Simulation summary

crystal; space group; functional; CaAgSb–CaAgBi mixing energy (Pnma endmembers as reference) [meV atom⁻¹]
Ca4Ag4BiSb3; Pm; GGA-PBEsol; 1.846